| Formula | Space group | Case | Theory | Result |
|---|---|---|---|---|
| RbPdAuCl4 | Pnma | - | DFT (r2SCAN) | volume per atom 30.5 Å³/atom |
| AuKTe | Pmma, orthorhombic | - | DFT (r2SCAN) | theoretical energy band gap 1.06 eV |
| BiS<sub>3</sub>Sc | R3c, rhombohedral | - | DFT (r2SCAN) | crystallographic density D<sub>x</sub> 4.84 g/cm^3; E<sub>compound</sub> − E<sub>competing</sub> phases 38 meV/atom; cohesive energy (E<sub>coh</sub>) 4.31 eV per atom |
| Li2GeTeO6 | R3 | - | DFT (r2SCAN) | crystallographic density D<sub>x</sub> 5.50 g/cm^3; cohesive energy (E<sub>coh</sub>) 4.32 eV per atom |
| B<sub>2</sub>PS<sub>3</sub>W | P-3m1, trigonal | - | r2SCAN+rVV10 | crystallographic density D<sub>x</sub> 5.25 g/cm^3; E<sub>compound</sub> − E<sub>competing</sub> phases 42 meV/atom; cohesive energy (E<sub>coh</sub>) 5.46 eV per atom |
| K2BrCl | Cm | - | HSEsol | theoretical energy band gap 5.75 eV |
| CdHg<sub>2</sub>O<sub>6</sub>Se | P-1, triclinic | - | DFT (r2SCAN) | magnetization M 0.00 μB per atom |
| CuO<sub>4</sub>PrPt | C2/c, monoclinic | - | DFT (PBE) | crystallographic density D<sub>x</sub> 8.71 g/cm^3; E<sub>compound</sub> − E<sub>competing</sub> phases -22 meV/atom; N(E<sub>F</sub>) 0.44 per eV per atom |
| Fe<sub>2</sub>Os<sub>2</sub>SiTi<sub>3</sub> | R-3m, rhombohedral | - | DFT (r2SCAN) | theoretical energy band gap 0.24 eV |
| Fe<sub>2</sub>O<sub>5</sub>Sr<sub>3</sub> | Immm, orthorhombic | double counting: following, kelvin: 600 | PBEsol+DMFT at 600 K, paramagnetic | paramagnetic DFT+DMFT gap 1.5 eV; maximum single-axis long-lived local moment of the paramagnetic phase from DMFT 3.8 Bohr magnetons; maximum root-mean-square z component of the instantaneous local moment in DMFT 3.86 Bohr magnetons |
| H<sub>3</sub>K | Cmcm, orthorhombic | - | DFT (PBE) | volume per atom 14.7 Å³/atom |
| boron phosphate (BPO<sub>4</sub>) | P2/c, monoclinic | - | DFT (r2SCAN) | formation energy -2.44 eV per atom |
| AgLuS<sub>2</sub> | I4<sub>1</sub>md, tetragonal | - | r2SCANh | theoretical energy band gap 1.95 eV |
| B<sub>2</sub>EuF<sub>2</sub>O<sub>3</sub> | Pmn2<sub>1</sub>, orthorhombic | - | DFT (r2SCAN) | volume per atom 9.8 Å³/atom |
| ilmenite-type lithium niobate | R-3, rhombohedral | - | DFT (r2SCAN) | magnetization M 0.00 μB per atom |
| MnCoB | Cmcm | - | DFT (r2SCAN) | volume per atom 9.5 Å³/atom |